optB88-vdW//rev-vdW-DF2 predicts that the reaction Ir(MeCp)(cod)(g) + 75/2 N2O(g) → Ir(s) + 14 CO2(g) + 75/2 N2(g) + 19/2 H2O(g) (cod: 1,5-cyclooctadiene) (remark: this method missed its lab check, putting depositions too far uphill) has a reaction energy (electronic) of -91.60 eV, a thermodynamic driving force as ΔG of reaction at 200 °C, each gas at 1 bar of -109.68 eV, a thermodynamic driving force as ΔG of reaction at 300 °C, each gas at 1 bar of -113.10 eV and a thermodynamic driving force as ΔG of reaction at 400 °C, each gas at 1 bar of -116.58 eV.
rev-vdW-DF2 gives the reaction Mo(CH2CHCH2)Cp(CO)2(g) + 18 H2O(g) → Mo(s) + 10 CO2(g) + 23 H2(g) (remark: this method missed its lab check, putting depositions too far uphill) a reaction energy (electronic) of 7.34 eV, a thermodynamic driving force as ΔG of reaction at 200 °C, each gas at 1 bar of -3.67 eV, a thermodynamic driving force as ΔG of reaction at 300 °C, each gas at 1 bar of -5.13 eV and a thermodynamic driving force as ΔG of reaction at 400 °C, each gas at 1 bar of -6.64 eV.
r²SCAN+rVV10//rev-vdW-DF2 gives the reaction Ni(EtCp)2(g) + 3 AlH(CH3)2(g) → NiAl(s) + 2 Al(CH3)3(g) + 2 cyclo[C(CHCH3)CHCHCHCH](g) + 5/2 H2(g) (remark: this method missed its lab check, putting depositions too far uphill) a reaction energy (electronic) of -0.79 eV, a thermodynamic driving force as ΔG of reaction at 200 °C, each gas at 1 bar of -2.39 eV, a thermodynamic driving force as ΔG of reaction at 300 °C, each gas at 1 bar of -2.68 eV and a thermodynamic driving force as ΔG of reaction at 400 °C, each gas at 1 bar of -2.97 eV.
rev-vdW-DF2 gives the reaction Rh(acac)3(g) + 24 O3(g) → Rh(s) + 15 CO2(g) + 21/2 H2(g) + 24 O2(g) (acac: acetylacetonate) (remark: this method missed its lab check, putting depositions too far uphill) a reaction energy (electronic) of -76.68 eV, a thermodynamic driving force as ΔG of reaction at 200 °C, each gas at 1 bar of -94.15 eV, a thermodynamic driving force as ΔG of reaction at 300 °C, each gas at 1 bar of -97.44 eV and a thermodynamic driving force as ΔG of reaction at 400 °C, each gas at 1 bar of -100.70 eV.
rev-vdW-DF2 gives the reaction IrH(PF3)4(g) + 5 Al(CH3)3(g) + 13 H2(g) → IrAl(s) + 4 AlF3(g) + 15 CH4(g) + 4 PH3(g) (remark: this method missed its lab check, putting depositions too far uphill) a reaction energy (electronic) of -19.18 eV, a thermodynamic driving force as ΔG of reaction at 200 °C, each gas at 1 bar of -20.13 eV, a thermodynamic driving force as ΔG of reaction at 300 °C, each gas at 1 bar of -20.57 eV and a thermodynamic driving force as ΔG of reaction at 400 °C, each gas at 1 bar of -20.94 eV.
RPBE//rev-vdW-DF2 gives the reaction NiCp(NO)(g) + 6 SiH2Cl2(g) → NiSi2(s) + CpH(g) + 4 SiHCl3(g) + 7/2 H2(g) + NO(g) (remark: this method missed its lab check, putting depositions too far uphill) a reaction energy (electronic) of 0.03 eV, a thermodynamic driving force as ΔG of reaction at 200 °C, each gas at 1 bar of -1.25 eV, a thermodynamic driving force as ΔG of reaction at 300 °C, each gas at 1 bar of -1.48 eV and a thermodynamic driving force as ΔG of reaction at 400 °C, each gas at 1 bar of -1.72 eV.
RPBE//rev-vdW-DF2 predicts that the reaction 9 CoSi2(s) + Co(tmeda)Cl2(g) → 1/2 Si3N4(s) + 10 CoSi(s) + 6 SiC(s) + 1/2 SiCl4(g) + 8 H2(g) (tmeda: tetramethylethylenediamine) (remark: this method missed its lab check, putting depositions too far uphill) has a reaction energy (electronic) of -3.70 eV, a thermodynamic driving force as ΔG of reaction at 200 °C, each gas at 1 bar of -9.15 eV, a thermodynamic driving force as ΔG of reaction at 300 °C, each gas at 1 bar of -9.92 eV and a thermodynamic driving force as ΔG of reaction at 400 °C, each gas at 1 bar of -10.70 eV.
r²SCAN+rVV10//rev-vdW-DF2 predicts that the reaction Mo(C6H6)2(g) + Si2H6(g) → MoSi2(s) + 2 C6H6(g) + 3 H2(g) (remark: this method missed its lab check, putting depositions too far uphill) has a reaction energy (electronic) of -3.45 eV, a thermodynamic driving force as ΔG of reaction at 200 °C, each gas at 1 bar of -5.16 eV, a thermodynamic driving force as ΔG of reaction at 300 °C, each gas at 1 bar of -5.50 eV and a thermodynamic driving force as ΔG of reaction at 400 °C, each gas at 1 bar of -5.84 eV.